crystal & symmetry & system & method & surface formation energy [J/m²] \\
\hline
AgZn$_2$AlSe$_4$ & I$\bar{4}$ & (102) face & r2SCAN & 0.41 \\